First-principles data

r2SCAN run on InHf₂C MAX phase finished: density of states within about 0.4 eV of the Fermi level = 0.253 states/eV per atom
HSE06+D3(BJ) run on W₃TaS₄Se₄ in Imm2, neutral missing W atom (next to 4 S and 2 Se), 24 atoms per supercell finished: density of states within about 0.4 eV of the Fermi level = 0.156 states/eV per atom
r2SCAN run on Cu₆Ni₂Ru₅Co in Amm2 finished: density of states within about 0.4 eV of the Fermi level = 0.966 states/eV per atom, energy of mixing from Co3NiCu3 and Ru3NiCu3 in the I4mm structure = 34.59 meV/atom
HSEsol run on PdYMg in P6̄2m finished: density of states within about 0.4 eV of the Fermi level = 0.625 states/eV per atom